DFT results

Q: What does r2SCAN+rVV10 give for the fcc Ag(100)/orthorhombic MgB<sub>4</sub>(101) interface, coincidence cell 2?
A: The shortest distance across is 2.31 Å and the interface dipole is 1.17 eV.

Q: What does r2SCAN+rVV10 give for the hexagonal Ti(10-10)/tetragonal BaZrN<sub>2</sub>(001) interface?
A: The shortest distance across is 1.95 Å and the interface dipole is 3.10 eV.

Task: estimate the r2SCAN+rVV10 result for the trigonal Ta<sub>2</sub>C(0001)/half-Heusler YPtSb(110) interface.
Answer: shortest distance across 2.63 Å and interface dipole 1.47 eV

Task: estimate the r2SCAN+rVV10 result for the hexagonal Ti<sub>2</sub>AlC(0001)/rhombohedral CsICl<sub>2</sub>(01-12) interface.
Answer: shortest distance across 2.44 Å and interface dipole -0.810 eV

Task: estimate the r2SCAN+rVV10 result for the fcc Ag(111)/rhombohedral IrF<sub>3</sub>(0001) interface.
Answer: shortest distance across 2.35 Å and interface dipole -2.04 eV

Task: estimate the r2SCAN+rVV10 result for the fcc Al(111)/orthorhombic TlF(100) interface.
Answer: shortest distance across 3.22 Å and interface dipole 0.453 eV

Task: estimate the r2SCAN+rVV10 result for the β-Ta<sub>2</sub>N(10-10)/fluorite CaF<sub>2</sub>(110) interface.
Answer: shortest distance across 2.06 Å and interface dipole 2.22 eV

Q: What does r2SCAN+rVV10 give for Im-3m Li(100) on I-42d ZnSiAs2(100)?
A: The shortest distance across is 2.49 Å and the interface dipole is -1.17 eV.

Q: What does r2SCAN+rVV10 give for the C15 LuIr<sub>2</sub>(110)/cubic Na<sub>2</sub>S(110) interface, coincidence cell 2?
A: The shortest distance across is 2.35 Å and the interface dipole is 1.99 eV.

Task: estimate the r2SCAN+rVV10 result for Fm-3m Pb(100) on P4/nmm SmSF(001).
Answer: shortest distance across 3.05 Å and interface dipole -1.16 eV

Q: What does r2SCAN+rVV10 give for the hexagonal Nb<sub>2</sub>AlC(0001)/tetragonal AlInP<sub>2</sub>(112) [zincblende (110)] interface, coincidence cell 3?
A: The shortest distance across is 2.50 Å and the interface dipole is 0.509 eV.

Task: estimate the r2SCAN+rVV10 result for the hexagonal YB<sub>2</sub>(10-10)/rhombohedral Bi<sub>2</sub>Te<sub>2</sub>Se(0001) interface.
Answer: shortest distance across 2.21 Å and interface dipole 0.265 eV

Task: estimate the r2SCAN+rVV10 result for the C15 NdPt<sub>2</sub>(110)/cubic ZnSe(110) interface.
Answer: shortest distance across 2.46 Å and interface dipole -0.717 eV

Q: What does r2SCAN+rVV10 give for Fm-3m Rh(111) on P-31m SrSb2O6(11-20)?
A: The shortest distance across is 1.96 Å and the interface dipole is -0.361 eV.

Task: estimate the r2SCAN+rVV10 result for I4/mcm Fe2B(001) on Fm-3m SrO(100).
Answer: shortest distance across 1.49 Å and interface dipole 4.77 eV

Task: estimate the r2SCAN+rVV10 result for the hexagonal Mg(0001)/tetragonal ZnP<sub>2</sub>(001) interface.
Answer: shortest distance across 2.56 Å and interface dipole -0.159 eV

Q: What does r2SCAN+rVV10 give for the rhombohedral Sb(01-15)/tetragonal SrCu<sub>2</sub>O<sub>2</sub>(101) interface?
A: The shortest distance across is 2.01 Å and the interface dipole is 1.24 eV.

Task: estimate the r2SCAN+rVV10 result for the rhombohedral Ni<sub>3</sub>Se<sub>2</sub>(01-12)/cubic BAs(110) interface.
Answer: shortest distance across 2.05 Å and interface dipole -0.128 eV

Q: What does r2SCAN+rVV10 give for the hexagonal Zr(10-10)/α-ThSiO<sub>4</sub>(110) interface?
A: The shortest distance across is 2.13 Å and the interface dipole is 0.249 eV.

Q: What does r2SCAN+rVV10 give for the C49 ZrSi<sub>2</sub>(021)/monoclinic Ba<sub>2</sub>Bi<sub>2</sub>O<sub>5</sub>(10-1) interface?
A: The shortest distance across is 1.62 Å and the interface dipole is 2.34 eV.

Q: What does r2SCAN+rVV10 give for Fm-3m CaF2(110) on Cmc21 SrBi2Ta2O9(100)?
A: The shortest distance across is 2.25 Å.

Task: estimate the r2SCAN+rVV10 result for the α-Pa(101)/tetragonal AcOBr(001) interface.
Answer: shortest distance across 3.16 Å and interface dipole 0.409 eV

Task: estimate the r2SCAN+rVV10 result for the hexagonal Mg(0001)/orthorhombic BaSiN<sub>2</sub>(010) interface.
Answer: shortest distance across 4.09 Å and interface dipole 2.02 eV

Q: What does r2SCAN+rVV10 give for the orthorhombic NbB(010)/α-Ge<sub>3</sub>N<sub>4</sub>(10-10) interface?
A: The shortest distance across is 2.04 Å and the interface dipole is -0.00688 eV.